Calculated properties

Q: What does MS-PBEl give for iron monoboride (FeB) (P-6m2) ((11-20)-plane biaxial strain: +2.25%, cell clamped out of plane)?
A: The electronic density of states near the Fermi level (within about 0.2 eV) is 0.434 states/eV per atom, the mean Fermi velocity ⟨vF⟩ is 3.673 10⁵ m/s, the strain energy Es is 18.41 meV per atom and the average in-plane stress (σxx + σyy)/2 (tensile > 0) is 15.70 GPa.

Q: What does r2SCAN+SOC give for copper zinc antimonide (Cu3Zn2Sb) (P-3m1)?
A: The electronic density of states near the Fermi level (within about 0.2 eV) is 0.303 states/eV per atom.

Task: estimate the rev-vdW-DF2 result for KAu2SbSe4 (I-42m).
Answer: electronic density of states near the Fermi level (within about 0.2 eV) 0.561 states/eV per atom

Q: What does MS-PBEl give for Sc2MoAl5 intermetallic (I4mm) (in the unit cell of Sc2MoGa5)?
A: The electronic density of states near the Fermi level (within about 0.2 eV) is 0.441 states/eV per atom.

Q: What does PBEsol give for CuPt4 intermetallic (I4/m) (-0.8% (001) biaxial strain)?
A: The electronic density of states near the Fermi level (within about 0.2 eV) is 1.258 states/eV per atom, the strain energy Es is 1.107 meV per atom and the average in-plane stress (σxx + σyy)/2 (tensile > 0) is -1.730 GPa.

Task: estimate the HSE06 result for ZrAsP (P4/nmm).
Answer: electronic density of states near the Fermi level (within about 0.2 eV) 0.304 states/eV per atom

Q: What does r2SCAN give for YAu2Al3 intermetallic (P6/mmm)?
A: The electronic density of states near the Fermi level (within about 0.2 eV) is 0.246 states/eV per atom, the direction-averaged Drude plasma frequency is 5.512 eV, the ωp (basal plane) is 5.653 eV, the intraband plasma frequency ωp (E ∥ c) is 5.217 eV, the direction-averaged resistivity scaling figure of merit (ρ0λ) is 15.54 10⁻¹⁶ Ω m² and the ρ0λ within the basal plane is 14.38 10⁻¹⁶ Ω m².

Q: What does HSEsol give for Sc2ZnIn intermetallic (Fm-3m)?
A: The electronic density of states near the Fermi level (within about 0.2 eV) is 0.514 states/eV per atom and the mean Fermi velocity ⟨vF⟩ is 4.193 10⁵ m/s.